tetragonal ThSbTe (P4/nmm), pair: Sb Te by PET-MAD, in a cluster expansion on structures that the potential relaxed and DFT didn't => disordering temperature by a learned potential's cluster expansion 2943 K, share of antisites at 1000 K by a learned potential's cluster expansion 1.6 %, ordering energy by a learned potential's cluster expansion 117 meV per atom
RhIrP (F-43m), pair: Ir Rh by PET-MAD, in a cluster expansion on structures that the potential relaxed and DFT didn't => disordering temperature by a learned potential's cluster expansion 90 K, temperature of full disorder by a learned potential's cluster expansion 99 K, share of antisites at 1000 K by a learned potential's cluster expansion 50 %, ordering energy by a learned potential's cluster expansion 6 meV per atom